compound & space group & method & theoretical band gap with SOC [eV] & crystallographic density D$_x$ [g/cm^3] & signed distance to the hull of all other phases (positive above) [meV per atom] \\
\hline
Mg$_{24}$Al$_{15}$SbN$_{32}$ & P1 & r²SCANh & 2.47 & 3.30 & 150 \\
MgCd$_7$O$_8$ & P3m1 & HSE06 & 1.43 & 6.22 & 33 \\
Zn$_7$PbSi$_8$Sb$_4$As$_{12}$ & P1 & r²SCANh & 0.62 & 5.06 & 91 \\
Mg$_{24}$Zn$_7$SnTe$_{32}$ & P$\bar{4}$3m & HSEsol & 1.52 & 4.22 & 29 \\